Computed values

r2SCAN+rVV10 predicts that a (110)-oriented surface of cubic barium fluoride (film thickness 10.9 Å) has an ionisation energy of 6.69 eV. r2SCAN meta-GGA predicts that a (110)-cut slab of radium telluride (roughly 13 angstroms thick) has an ionisation energy of 3.89 eV. DFT (PBEsol) gives a (10-11)-oriented surface of As2O6Sr (No. 193) (film thickness 7.9 Å) an ionisation energy of 7.04 eV. HSE12 gives an ultrathin sheet of ordered HfS1.75Se0.25 an ionisation energy of 6.90 eV. r2SCAN+rVV10 predicts that a (100)-oriented surface of magnesium manganese oxide (Mg3MnO4) (No. 139) (film thickness 4.3 Å) (remark: not the ground state) has an ionisation energy of 2.93 eV. HISS+SOC gives the (11-20) surface of CsBr3 (R-3m) (9.6 Å film) an ionisation energy of 7.29 eV. DFT (PBEsol) gives the (010) surface of Zn2SnSiN4 (Pmn21) (11.2 Å film) an ionisation energy of 5.36 eV. DFT-LDA predicts that a sheet of ScTeI (P3m1) (1 layer) (remark: doubtful) has an ionisation energy of 5.44 eV. HSE12 gives a (11-20)-oriented surface of cesium rubidium copper antimonide (Cs4RbCuSb2) (No. 166) (film thickness 12.7 Å) an ionisation energy of 2.32 eV. MS-PBEl predicts that a sheet of In3Ga3S2Te4 (Cm) (3 layers) has an ionisation energy of 5.19 eV. GAM predicts that the (100) surface of Sr4PbS5 (I4/mmm) (6.3 Å film) has an ionisation energy of 3.73 eV. DFT (PBEsol) gives a (0001)-oriented surface of intermetallic SrCa8Bi6 (No. 148) (film thickness 14.5 Å) an ionisation energy of 3.41 eV.